DFT results

With BEEF-vdW, we obtain for a Nb-for-Ti substitution in Co4IrTi [F-43m, #216] (dopant: Nb, 12.5%) a N(E) within ~0.4 eV of E_F of 1.237 states/eV per atom, a spin polarization P close to the Fermi level of -56.11 %, a net spin magnetic moment per cell of 46.72 μ_B and a maximum local spin moment of 1.487 μ_B.
Calculations on Ag4HfSc [P4/mmm, #123] with r2SCAN yield a N(E) within ~0.4 eV of E_F of 0.385 states/eV per atom.
With PBEsol, we obtain for a P-for-O substitution (next to 2 Ru and 1 W) in WRuO5 [Amm2, #38] (1 of 20 replaced) a N(E) within ~0.4 eV of E_F of 0.257 states/eV per atom.
Calculations on a Sb-for-S substitution (site 1 of 6) in MoWNbS6 [P3m1, #156] (1 of 24 replaced) with mBEEF yield a N(E) within ~0.4 eV of E_F of 0.219 states/eV per atom.
Calculations on Tl13Na3K8 [R-3m, #166] with r2SCAN yield a N(E) within ~0.4 eV of E_F of 0.432 states/eV per atom.
With BEEF-vdW, we obtain for Sn3Ti5 [P6_3/mcm, #193] a N(E) within ~0.4 eV of E_F of 0.962 states/eV per atom.
Calculations on a neutral Nb vacancy defect in Nb2CSb [R-3m, #166] (simulation box of 28 atoms) with HSE06 yield a N(E) within ~0.4 eV of E_F of 0.439 states/eV per atom.
With HSE06, we obtain for a neutral Sc antisite on the Al site in Al2FeSc [P4/mmm, #123] (simulation box of 32 atoms) a N(E) within ~0.4 eV of E_F of 0.356 states/eV per atom, a spin polarization P close to the Fermi level of 15.28 %, a net spin magnetic moment per cell of 20.87 μ_B and a maximum local spin moment of 2.470 μ_B.
Calculations on P substituting for Se in 2H-NbSe2 [P63/mmc] (1 in 16) with revTPSS (remark: doubtful: the cells may differ in a second way, such as a distortion that only some of them made, so their differences needn't come from the stated change) yield a N(E) within ~0.4 eV of E_F of 0.570 states/eV per atom.
With HSE06, we obtain for Ag substituting for Ir (next to 12 Ir) in NbIr7 [Fm-3m] (1 in 28) a N(E) within ~0.4 eV of E_F of 0.501 states/eV per atom.
With r2SCAN, we obtain for an Ag-for-Ir substitution (site 2 of 2) in Ir4MnV3 [Cmmm, #65] (1 of 16 replaced) (remark: doubtful) a N(E) within ~0.4 eV of E_F of 0.723 states/eV per atom, a spin polarization P close to the Fermi level of -21.56 %, a net spin magnetic moment per cell of 1.184 μ_B and a maximum local spin moment of 3.489 μ_B.
Calculations on SnPtGe [F-43m] with PBEsol yield a N(E) within ~0.4 eV of E_F of 0.415 states/eV per atom.